Crystal; System; Functional; Remark; Arrhenius activation energy at 400 °C, relative to the adsorbed state [eV]; log10 of the prefactor of the reaction from the adsorbed state in s⁻¹ at 400 °C; log10 of the rate constant from the adsorbed state in s⁻¹ at 400 °C; log k_b (base 10, backward reaction, s⁻¹) at 400 °C; Arrhenius activation energy for desorption of the gaseous product at 400 °C [eV]; lg(A/s⁻¹), desorption of the gaseous product, T = 400 °C
amorphous SiO2 with 4.1 OH per nm²; "reaction O-H* + MoO2Cl2 → O-MoO2Cl* + HCl at a full inhibitor layer of butyltrihydroxysilane (bound by Si(nBu)(OH)3 + H* → SiC4H11O2* + H2O; 2.8 per nm²), less one molecule per cell,, 1.45 nm² cell, gas at 10 Pa"; transition-state theory on r2SCAN+rVV10; "not checked against measurements; one patch of a glass that a learned potential made; the slab has a lower form; with estimated vibrations"; 0.49; 13.2; 9.6; 9.7; 0.46; 16.3